DFT results

According to B3LYP-D4/C-PCM with 12 explicit outer waters, [Fe(C₆H₅O₂)(H₂O)₄]+ (solvent: water) (octahedral, quintet, ligand bound by 1 phenolic O and 1 phenolic OH, protonated at coordinated phenolic O; ligand, in any protonation state: catecholate) has a mean Fe–OAr bond length of 2.055 Å, a mean bond length from Fe to the ligand's phenolic OH of 2.244 Å, an average Fe–OH₂ bond length of 2.182 Å, a n_HB donated to outer-shell waters of 9 and a number of hydrogen bonds donated to the solute by outer-shell water molecules of 5.